Simulation summary

* titanium tantalum gold carbide Ti<sub>2</sub>TaAuC in P4/mmm, #123: DFT-r2SCAN D(E<sub>F</sub>) 0.79 per eV per atom
* barium lanthanum rhodium nitride BaLaRh<sub>2</sub>N<sub>2</sub> in P-4m2, #115: DFT-r2SCAN D(E<sub>F</sub>) 0.33 per eV per atom
* YCo6Si4 in P-6m2: DFT-r2SCAN D(E<sub>F</sub>) 0.47 per eV per atom
* zirconium chromium silicide ZrCrSi<sub>2</sub> in Immm, #71: DFT-r2SCAN D(E<sub>F</sub>) 0.38 per eV per atom
* CaYMg in P4/nmm: DFT-r2SCAN D(E<sub>F</sub>) 0.88 per eV per atom
* Ba<sub>2</sub>Cu<sub>2</sub>Ga intermetallic in Immm, #71: DFT-r2SCAN D(E<sub>F</sub>) 0.78 per eV per atom
* L12 LuAl3 in Pm-3m: DFT-r2SCAN D(E<sub>F</sub>) 0.28 per eV per atom
* CaTiPd<sub>6</sub> intermetallic in P4/mmm, #123: DFT-r2SCAN D(E<sub>F</sub>) 0.61 per eV per atom
* La<sub>2</sub>CuGa<sub>10</sub> intermetallic in I4/mmm, #139: DFT-r2SCAN D(E<sub>F</sub>) 0.22 per eV per atom
* ScCo<sub>2</sub>Ga<sub>3</sub> intermetallic in Cmcm, #63: DFT-r2SCAN D(E<sub>F</sub>) 0.48 per eV per atom
* yttrium bismuth arsenide Y<sub>4</sub>BiAs<sub>2</sub> in Cmcm, #63: r²SCAN+rVV10 D(E<sub>F</sub>) 0.51 per eV per atom
* CaZnIn5 in P4/mmm: DFT-r2SCAN D(E<sub>F</sub>) 0.35 per eV per atom